In$_{2}$Mg$_{2}$Ba [P4/nmm, #129]; r²SCAN; formation enthalpy: -0.38 eV/atom
Zn$_{4}$PtNi$_{3}$ [Pmmm, #47]; r²SCAN; elastic modulus c$_{11}$: 209 GPa; elastic modulus c$_{12}$: 159 GPa; elastic modulus c$_{13}$: 157 GPa; elastic modulus c$_{22}$: 254 GPa; elastic modulus c$_{23}$: 119 GPa; elastic modulus c$_{33}$: 246 GPa
PtRh$_{6}$Ni$_{5}$ [Cmmm, #65]; r²SCAN; magnetic moment per atom: 0.83 Bohr magnetons per atom
CaTlRbBr$_{6}$ [P$\bar{3}$1c, #163]; r²SCAN+rVV10; computed VBM–CBM gap: 2.16 eV
Ba2CaPd3Sb4 [P-4m2], 121Sb Mössbauer spectrum; r²SCAN+rVV10; ⟨δ⟩ relative to InSb: 0.20 mm/s
Mg$_{4}$ScLa [Cm, #8]; r²SCAN; NN Mg–Mg separation: 2.97 angstrom; minimum La–Mg interatomic distance: 3.28 angstrom; minimum Sc–Mg interatomic distance: 3.28 angstrom
Ag5In [Amm2]; r²SCAN; NN Ag–Ag separation: 2.87 angstrom; minimum Ag–In interatomic distance: 2.94 angstrom
NiV$_{2}$Si [P4/mmm, #123]; r²SCAN; R at λ = 450 nm: 51 %; R at λ = 550 nm: 53 %; R at λ = 633 nm: 58 %; R at λ = 650 nm: 59 %
C2H2O4·2H2O [P21/c]; HSE06; computed VBM–CBM gap: 5.44 eV
SnSr$_{2}$Si [Amm2, #38]; r²SCAN; formation enthalpy: -0.63 eV/atom
ScLa$_{3}$O [Pm$\bar{3}$m, #221]; r²SCAN+rVV10; volume-specific absorption cross-section σ$_{abs}$/V of a small sphere in H₂O (400–700 nm): 19 μm²/μm³; volume-specific absorption cross-section σ$_{abs}$/V of a small sphere in H₂O (700–1350 nm): 4.5 μm²/μm³
VNbCa$_{2}$O$_{6}$ [P2$_{1}$/c, #14]; r²SCAN+U; absolute value of eQV_zz/h at the niobium nucleus: 35.0 MHz; position of the highest-frequency peak in the niobium NQR spectrum: 5.65 MHz; electric field gradient (EFG) V$_{zz}$ at vanadium nuclei: -8.59 ×10²¹ V/m²; quadrupole asymmetry parameter for vanadium: 0.16; absolute value of eQV_zz/h at the vanadium nucleus: 10.8 MHz; position of the highest-frequency peak in the vanadium NQR spectrum: 2.31 MHz
LaCsGeI$_{6}$ [P312, #149]; r²SCAN+rVV10; computed E$_{g}$ (direct): 3.05 eV; computed band gap in the presence of spin-orbit coupling: 2.89 eV
AgIrLa$_{2}$Ge$_{4}$ [Amm2, #38]; r²SCAN; D(E$_{F}$): 0.31 per eV per atom
Cs3LaDy2Se6 [C2/m]; r²SCAN+rVV10; electric field gradient (EFG) V$_{zz}$ at lanthanum nuclei: 5.35 ×10²¹ V/m²; quadrupole asymmetry parameter for lanthanum: 0.07; absolute value of eQV_zz/h at the lanthanum nucleus: 26.6 MHz; position of the highest-frequency peak in the lanthanum NQR spectrum: 5.71 MHz
FeAlO2Cl2 [Pmm2]; r²SCAN+U+rVV10; energy above the convex hull: 90 meV/atom; volumetric mass density: 3.31 g/cm^3